First-principles data

At the LDA on r²SCAN+rVV10 geometries level, Si-doped 180° (010) domain wall (Si on the Hf site) in the polar orthorhombic Pca2_1 phase of Hf0.5Zr0.5O2 (tetragonal pattern kept, polar layers in register, cations ordered in planes alternating along c, -2% biaxial strain across the polar axis, charge 0, defect at (0, 0, 0) of the non-polar parent cell, one defect per 53 Å² of wall, wall moving with O staying in its cation tetrahedron) (remark: not checked against measurements; the wall slides freely from some places) shows an overall energy barrier for the domain wall to pass the defect, easier direction of 0.857 eV and an overall migration barrier of the domain wall past the defect in the harder direction of 0.869 eV. At the r²SCAN on r²SCAN+rVV10 geometries level, N-doped 180° (010) domain wall (N on the O site) in the polar orthorhombic Pca2_1 phase of ZrO2 (unflipped tetragonal distortion, zero polar-layer shift across the wall, q = -1, defect at x = 0.25, y = 0.75, z = 0.25 of the nonpolar parent cell, 3-fold O site, areal density 1/(54 Å²) on the wall, wall migration with oxygen remaining in the same tetrahedral hole) (remark: not checked against measurements; the wall slides freely from some places; uncorrected for its images' field, which can attract the wall) shows an overall energy barrier for the domain wall to pass the defect, easier direction of 0.411 eV and an overall migration barrier of the domain wall past the defect in the harder direction of 0.421 eV. At the HSE06 on r²SCAN+rVV10 geometries level, Si-doped 180° (010) domain wall (Si on the Hf site) in the polar orthorhombic Pca2_1 phase of HfO2 (tetragonal pattern maintained, polar layers aligned, -2% biaxial strain orthogonal to the polar axis, defect charge q = 0, located at (0, 0, 0) of the non-polar parent cell, one defect per 52 Å² of wall, oxygen staying within its cation tetrahedron as the wall moves) (remark: not checked against measurements; the wall slides freely from some places; a well on the path isn't counted) shows an overall energy barrier for the domain wall to pass the defect, easier direction of 0.878 eV and an overall migration barrier of the domain wall past the defect in the harder direction of 0.879 eV. According to LDA on r²SCAN+rVV10 geometries, V_O at the 180° domain wall parallel to (010) in the polar orthorhombic Pca2₁ phase of HfO2 (with the tetragonal pattern kept and the polar layers in register, at -2% biaxial strain across the polar axis, charge 0, defect at (0.25, 0.75, 0.25) of the non-polar parent's cell, 3-fold O site, one defect per 52 Å² of wall, wall moving with oxygen staying in its cation tetrahedron) (remark: not checked against measurements) has an overall energy barrier for the domain wall to pass the defect, easier direction of 0.126 eV and an overall migration barrier of the domain wall past the defect in the harder direction of 0.126 eV.